First-principles data

Q: What does PET-OMAD-S (machine-learned potential) give for In5AsSb4 (R3m, no. 160)?
A: The minimum optical phonon frequency ω_min at the Γ point (imaginary modes negative) is 25.30 1/cm.